Simulation summary

Q: What does r2SCAN give for a fluorine interstitial defect in 4H-SiC (4H polytype, charge -1)?
A: The on-site IFC of F (softest axis) is 14.9 eV/Å², the middle eigenvalue of the on-site force-constant matrix of F is 16.8 eV/Å² and the on-site IFC of F (stiffest axis) is 16.8 eV/Å².

Q: What does r2SCAN+rVV10 give for an unsupported w-GaN(112̄0) film (P6_3mc, 10 cation layers) (with 3 H2O taken up on each face per 29 Å² cell) (remark: not checked against measurements; some molecules are loosely bound and turn easily; sensitive to the arrangement of H)?
A: The percent change in the distance between cation planes 7 and 8 with respect to the bulk (counting from the side with the higher vacuum level) is 0.7 %, the percent change in the distance between cation planes 8 and 9 with respect to the bulk (counting from the side with the higher vacuum level) is -1.6 % and the percent change in the distance between cation planes 9 and 10 with respect to the bulk (counting from the side with the higher vacuum level) is 2.7 %.

Task: estimate the HSE06 result for a ruthenium interstitial defect in baddeleyite-type HfO₂ (charge +1, spin 1/2, about Ci symmetry, nucleus: Hf with 7 O at 2.07 to 2.26 Å and 1 Ru at 2.52 Å, 2.52 Å from the atom with the most spin, mean of 2 alike).
Answer: net spin within the atom's Voronoi cell -0.005 electrons and d-orbital spin population in the atom's PAW sphere -0.006 electrons

Task: estimate the HISS result for near-interface V_O, amorphous SiO₂ on 1L MoS₂ (2.5 Å into the amorphous SiO2 from interface 1, total charge 0, reaction: Si-Si + H2 → Si-H + H-Si) (remark: one path at one site in one model; an end point may not be fully relaxed; not checked against measurements).
Answer: formation energy of the initial state from the neutral site and gas-phase H₂ -0.05 eV, apparent activation energy relative to the separated neutral site and gas-phase H₂ 2.05 eV and ΔEFS vs. neutral site + H₂(g) -1.71 eV

Q: What does r2SCAN give for C on Si's site next to N on O's site in α-quartz SiO2 (P3221) (charge -1, C1 symmetry, local vibrational mode: the 4th highest of 4, mostly of atoms other than the defect's N and C, in a phonon gap) (remark: its lab check passed, but had no case like this; the structure may be metastable in r2SCAN)?
A: The harmonic frequency ω is 955 cm-1 and the harmonic frequency with ¹³C substituted for ¹²C at the defect C atom is 953 cm-1.

Task: estimate the a collision-limit estimate on PBE0-D3(BJ) result for the gas-phase reaction NbCl4(OH) → NbCl4 + OH (remark: not checked against measurements).
Answer: upper limit of log10 k∞ (k∞ in s⁻¹) at 200 °C -19.0, upper limit of log10 k∞ (k∞ in s⁻¹) at 300 °C -12.6 and upper limit of log10 k∞ (k∞ in s⁻¹) at 400 °C -8.1

Task: estimate the transition-state theory on HSE06-D3(BJ)//r2SCAN+rVV10 result for the etch step (*N)2(*NH)SiF + H2O(g) + H2O(g) → (*N)2SiF(OH)···*NH2 + H2O(g) (H2O adding across the Si-N back bond (to *NH), with a second H2O as the proton's relay) on β-Si₃N₄(0001) terminated with 6.0 NH₂/nm² and 6.0 NH/nm² (1.50 nm² cell) (remark: r2SCAN+rVV10 missed its lab check on barriers; a lower path may exist).
Answer: log10 of the surface reaction rate constant in s⁻¹ at 25 °C, from the adsorbed state -18.8, log10 of the surface reaction rate constant in s⁻¹ at 250 °C, from the adsorbed state -5.9 and log10 of the surface reaction rate constant in s⁻¹ at 600 °C, from the adsorbed state 1.0

Q: What does r2SCAN give for an O atom (bonded to 3 In and 1 Zn; 3.35 Å from the defect) at interstitial H (charge -1; as a hydroxyl; nearest metals Ga at 2.4 Å, In at 2.6 Å, Ga at 2.7 Å, Zn at 2.8 Å and In at 3.3 Å) in amorphous InGaZnO₄ (a-InGaZnO₄) (remark: not checked against measurements; a learned potential made the glass; it may ionize in a larger cell; metals trap two of the electrons, and in HSE06 such forms are almost never as stable as charge +1; without the cell's charged background, about 0.2 eV higher per unit of positive charge; with the core hole its sign may differ)?
A: The O 1s XPS binding energy shift (initial-state approximation) referenced to the mean of all O sites in the defect-free film is 0.06 eV and the change in the atom's initial-state O 1s binding energy on introducing the defect is -0.21 eV.